[r2SCAN on r2SCAN+rVV10 geometries] V_O at the 180° (010) domain wall in orthorhombic Pca2_1 HfO2, with the tetragonal pattern kept and the polar layers in register, at -1% biaxial strain across the polar axis, charge 0, defect at (0.25, 0.75, 0.25) of the non-polar parent's cell, 3-fold O site, one defect per 53 Å² of wall, wall moving with oxygen staying in its cation tetrahedron (remark: not checked against measurements): barrier for the wall to step through the defect (easier direction) = 0.104 eV, barrier for the wall to step through the defect (harder direction) = 0.104 eV, highest overall climb for the wall to pass the defect (easier direction) = 0.303 eV, highest overall climb for the wall to pass the defect (harder direction) = 0.303 eV, barrier for the same area of wall without the defect = 0.235 eV